First-principles data

| Formula | Symmetry | Method | Remark | Formation energy [eV/atom] |
|---|---|---|---|---|
| RuMo2Te4 | #2 | PET-OMAD-S (machine-learned potential) | - | -0.2 |
| Cr2Mn3Ta | #65 | PET-OMat-S (machine-learned potential) | - | 0.0 |
| Al6IrSi2 | #189 | LDA | doubtful: it includes the strain energy of another functional's geometry | -0.3 |
| HgZn4S3Te2 | Cm | HSE06 | - | -0.7 |
| TlAgMnSnBr6 | R3 | MS0 | - | -0.8 |
| Au3AgGeSb3 | #221 | PET-OMat-S (machine-learned potential) | - | 0.1 |
| NiAuSn6 | C2/m | LDA | doubtful: it includes the strain energy of another functional's geometry | -0.1 |
| Ge5Sb3 | #221 | LDA | - | 0.2 |
| LaPtRhGe2 | P4/nmm | LDA | doubtful: it includes the strain energy of another functional's geometry | -1.0 |
| WSi2O6 | #15 | PBEsol | - | -2.4 |
| PtTiZrHfS8 | #10 | vdW-DF-cx | doubtful: it includes the strain energy of another functional's geometry | -1.3 |
| Ga2PtHf2 | #12 | SG4 | doubtful: it includes the strain energy of another functional's geometry | -0.8 |